Simulation summary

We ran PBEsol on monoclinic CdAt3 in C2 and found that its CBM effective mass is 0.23 m_0.
When rhombohedral ordered Mg1.5Zn0.5TiO4 in R-3m is calculated with r2SCAN+D3(BJ), the CBM effective mass is 4.25 m_0.
We ran r2SCAN-L on triclinic ScInAu2Se3S in P1 and found that its CBM effective mass is 0.57 m_0.
We ran r2SCAN on monoclinic ThAgLiK2O4 in Cm and found that its CBM effective mass is 0.80 m_0.
When monoclinic ordered HfS1.5Se0.5 in C2/m is calculated with r2SCAN+D3(BJ)-ATM (remark: doubtful), the CBM effective mass is 0.48 m_0.
When cubic Zn4RhSc in F-43m is calculated with BLYP, the CBM effective mass is 1.55 m_0.
We ran HSE06+D3(BJ) on HgB2C8P8 in P-3m1 and found that its CBM effective mass is 1.28 m_0.
When tetragonal AlZn2AgO4 in I-42m is calculated with HSE06, the CBM effective mass is 0.30 m_0.
When hexagonal Mg3BaS4 in P63/mmc is calculated with optB88-vdW (remark: doubtful), the CBM effective mass is 0.34 m_0.
We ran r2SCAN on cubic ordered ZnTe0.25Se0.75 in P-43m and found that its CBM effective mass is 0.13 m_0.
When RbGaC2O6 in R-3 is calculated with LDA, the CBM effective mass is 1.24 m_0.
When rhombohedral ordered InP0.6As0.4 in R3m is calculated with r2SCAN, the CBM effective mass is 0.04 m_0.
We ran rSCAN on delafossite TaCuN2 (cell parameters taken from NaTaN2) (remark: doubtful) and found that its CBM effective mass is 0.84 m_0.
When tetragonal MgBaRb2Sb2 in P-4m2 is calculated with optB88-vdW, the CBM effective mass is 0.13 m_0.
When cubic Rb2CsAs in Fm-3m is calculated with LDA, the CBM effective mass is 0.09 m_0.
When monoclinic ordered CdS0.25Te0.25Se0.5 in Pc is calculated with r2SCAN, the CBM effective mass is 0.11 m_0.